Calculated properties

We ran LAK ΔSCF on r2SCAN geometries on an Al atom (bonded to 5 O at 1.76 to 2.12 Å; 5.0 Å into the amorphous Al2O3 from the electrode's outer plane) in a stack of amorphous Al2O3 between TaN(001) electrodes (remark: atoms' shifts narrowly missed their lab check; one small model of the interface; the stack has a lower, rebuilt form; the oxide's binding energies are probably too high) and found that its Al 2p BE (vs. EF, calibrated to one measured line) is 76.59 eV.